DFT results

compound	space group	method	formation energy relative to the convex hull [meV/atom]	cohesion energy [eV per atom]	density [g/cm³]
tetragonal CsCO	I4/mmm	r2SCAN meta-GGA	338	4.65	4.14